Simulation summary

- hexagonal WSi2, vanadium substitutional on Si, site fraction 1/18: optB86b-vdW (remark: doubtful: the moment doesn't fit the electron count, so bands are partly filled on this k-mesh) net spin moment of the cell 0.815 μB, largest spin moment on one atom 0.631 μB